Calculated properties

* CsTh2Te3 (space group P4/mmm), (001) surface: r2SCAN meta-GGA work function 1.66 eV
* tetragonal YPd₅Hg₂ intermetallic (space group I4/mmm, no. 139), (0 0 1) surface: DFT-LDA work function 4.38 eV
* orthorhombic BaLa₃GeN₂ (0 2 1) (space group Cmcm, no. 63): r2SCAN meta-GGA work function 2.34 eV
* rhombohedral strontium hafnium zirconium nitride (SrHf₂ZrN₄) (space group R3̄m, no. 166), (0001) surface: r2SCAN meta-GGA work function 3.21 eV
* trigonal barium copper phosphide (Ba₃Cu₄P₂) (space group P3̄m1, no. 164), (101̄2) surface: r²SCAN+rVV10 work function 2.32 eV
* rhombohedral Al₂SiO (011̄2) (space group R3̄m, no. 166): r2SCAN meta-GGA work function 4.54 eV
* BiPdO4 (space group Cmmm), (100) surface: r2SCAN meta-GGA work function 6.57 eV
* Ni2Pd2Pt5 (space group I4/mmm), (107) surface: r2SCAN meta-GGA work function 5.18 eV
* tetragonal samarium ruthenium silicide (SmRu₂Si₂) (space group I4/mmm, no. 139), (1 0 3) surface: DFT-LDA work function 4.44 eV
* LaTi3NbN5 (space group Pmmn), (001) surface: DFT (PBEsol) work function 1.65 eV
* tetragonal BaLaPd₄Ge₂Si₂ (1 0 3) (space group P4/mmm, no. 123): r2SCAN meta-GGA work function 3.45 eV
* CsScHf3N5 (space group C2/m), (001) surface: r²SCAN+rVV10 work function 2.39 eV
* trigonal titanium platinum nitride (Ti₂Pt₂N) (space group P3̄m1, no. 164), (0001) surface: r2SCAN meta-GGA work function 4.34 eV
* TbCoP (space group P63/mmc), (10-13) surface, no spin: r2SCAN meta-GGA work function 3.26 eV
* SmIr2Si2 (space group I4/mmm), (105) surface: r2SCAN meta-GGA work function 3.93 eV
* monoclinic calcium arsenide (CaAs₂) (space group P2₁/m, no. 11), (1 0 1) surface: r²SCAN+rVV10 work function 3.54 eV
* Rh5Ge3 (space group P63/mcm), (10-12) surface: r2SCAN meta-GGA work function 4.78 eV
* trigonal manganese cobalt arsenide (Mn₂CoAs₃) (space group P3̄m1, no. 164), (011̄2) surface: r2SCAN meta-GGA work function 4.80 eV
* rhombohedral Ta₄MnAl₇ intermetallic (space group R3̄m, no. 166), (112̄6) surface: r2SCAN meta-GGA work function 4.40 eV
* Pt9As6Te2 (space group Fm-3m), (110) surface: r²SCAN+rVV10 work function 4.87 eV
* orthorhombic hafnium titanium telluride (Hf₅TiTe₄) (space group Cmmm, no. 65), (1 0 0) surface: r²SCAN+D4 work function 3.99 eV
* TaW3N6 (space group P63/mcm), (11-24) surface: r2SCAN meta-GGA work function 4.88 eV
* PdTaO4 (space group Cmmm), (010) surface: r2SCAN meta-GGA work function 6.13 eV
* hexagonal molybdenum nitride (Mo₃N₂) (space group P6₃/mmc, no. 194), (101̄3) surface: r2SCAN meta-GGA work function 4.44 eV